Calculations on the V_Ti–H complex in N2TaTi (I41/amd) (H with 1 N in its coordination shell, host N pushed out of the lattice sites) with r2SCAN+rVV10 on rescaled r2SCAN geometries (remark: not checked against measurements; the real crystal is probably full of vacancies, unlike this ideal one) yield a binding energy Eb between the vacancy and the H interstitial (zero-point vibrations omitted, positive if binding is favourable) of 1.15 eV and a trapping energy of interstitial hydrogen at the vacancy (positive if trapping is favourable, including r2SCAN zero-point energy) of 1.09 eV.